Computed values

* wurtzite AlN in P63mc, Y on Al's site next to interstitial N, charge 0, spin 1/2, about Cs symmetry, nucleus: N with 4 Al at 1.88 to 1.91 Å, 2.79 Å from the atom with the most spin, mean of 2 alike: HSE06 nitrogen-14 hyperfine interaction tensor eigenvalue closest to zero 4.03 MHz, nitrogen-14 hyperfine interaction tensor eigenvalue with the middle absolute value 4.08 MHz, largest-magnitude principal component of the nitrogen-14 hyperfine interaction 8.67 MHz, core spin-polarisation contribution to the ¹⁴N Fermi contact term -1.34 MHz